Ba$_{2}$Mg$_{6}$In [P$\bar{3}$m1] by HSE06 hybrid DFT => calculated E$_{g}$ 0.0 eV
MnLi$_{3}$Zn$_{4}$ [P4/mmm], keeping the MnAg$_{3}$Zn$_{4}$ lattice by DFT (PBEsol) => calculated E$_{g}$ 0.0 eV
HfZr$_{6}$In [Amm2] by PET-OMat-S (machine-learned potential) => cell volume per atom 23 Å³ per atom
MgAl$_{10}$O$_{16}$ [R3m], ε_[1$\bar{1}$00] = -0.8%, uniaxial by HSE06 hybrid DFT => calculated minimum direct band gap 6.729 eV, E(ε) − E(0) 0.680 meV per atom, stress along the uniaxial loading direction (positive for tension) -2.679 GPa